Simulation summary

harmonic transition-state theory on RPBE//rev-vdW-DF2 run on reaction Ru(acac)2(CO)2* → Ru(acac)(CO)2* + acac* on Al-terminated RuAl(100) precovered with 2.5 CH3 per nm², 1.61 nm² cell, acac: acetylacetonate (remark: may be too fast, as any rise to the separated fragments isn't counted) finished: log10 of the forward rate constant in s⁻¹ (200 °C) = 4.0, log10 of the forward rate constant in s⁻¹ (300 °C) = 5.8, log10 of the forward rate constant in s⁻¹ (400 °C) = 7.0